C10H8N4O2 in P-1; r2SCAN+rVV10; elastic constant (C45): -0.2 GPa; elastic constant (C46): 1.5 GPa; elastic constant (C56): 0.3 GPa
calcium copper scandium telluride (CaCuScTe3) in P21/m; r2SCAN+rVV10; elastic constant (C46): 0.2 GPa
strontium bismuth iron oxide (SrBi2FeO6) in R3; r2SCAN+U; elastic constant (C15): 4.5 GPa
KCr(C2O4)2·2H2O in C2/m; r2SCAN+U; elastic constant (C44): 12.1 GPa; elastic constant (C55): 14.5 GPa; elastic constant (C66): 10.7 GPa; elastic constant (C15): -5.9 GPa; elastic constant (C25): 3.4 GPa; elastic constant (C35): -16.2 GPa
TeSe3O9 in Cc; r2SCAN; elastic constant (C44): 27.6 GPa; elastic constant (C55): 25.9 GPa; elastic constant (C66): 22.4 GPa; elastic constant (C15): 3.1 GPa; elastic constant (C25): 11.0 GPa; elastic constant (C35): -6.7 GPa
PbC12N4H10Cl2 in P-1; r2SCAN+rVV10; elastic constant (C24): -24.6 GPa; elastic constant (C25): 8.9 GPa; elastic constant (C26): -1.5 GPa; elastic constant (C34): -12.0 GPa; elastic constant (C35): 3.6 GPa; elastic constant (C36): -3.8 GPa
RbBSe3 in P21/c; r2SCAN+rVV10; elastic constant (C44): 9.8 GPa; elastic constant (C55): 9.2 GPa; elastic constant (C66): 13.0 GPa; elastic constant (C15): 0.3 GPa; elastic constant (C25): 1.5 GPa; elastic constant (C35): -12.5 GPa
nickel indium gallium oxide (NiInGaO4) in Imma; r2SCAN+U; elastic constant (C44): 90.1 GPa; elastic constant (C55): 83.4 GPa; elastic constant (C66): 65.5 GPa